Calculated properties

beta-chromic phosphate [Cmcm, #63] / PBEsol (remark: not the ground state) / electron effective mass 1.03 m0
Sr₂TiSnO₆ [Fm3̄m, #225] / PBEsol / ΔHf -2.8 eV per atom
GeSi₂O₆ [C222, #21] / PBE / V/N 15 Å3/atom
Sc₂CS [R3m, #160], at the lattice parameters of In₂CS / PBEsol (remark: without LO-TO splitting) / highest Γ-point phonon frequency 635 cm^-1